{"formula": "interstitial H in amorphous InGaZnO4 of low density (4.75 g/cm³)", "case": "168-atom sample no. 4", "xc": "HSE06 + transition-state theory with r²SCAN prefactors", "remark": "a learned potential made the glass; the activation energy is too high, to judge by measurements", "diffusion activation energy of the defect (charge state +1, 100–400 °C) [eV]": 1.37, "log10 of the pre-exponential factor of the diffusion coefficient in cm²/s, q = +1, from 100 to 400 °C": -1.4}